DFT results

We ran DD-PBE0 on HSE06 geometries on Ru in an interstitial position in m-HfO2 (charge -1, spin 1/2, about C1 symmetry) (remark: this charge is never the stable one) and found that its net unpaired spin on all hafnium atoms combined is -0.01 electrons, its net unpaired spin on all oxygen atoms combined is 0.17 electrons and its net unpaired spin on all ruthenium atoms combined is 0.84 electrons.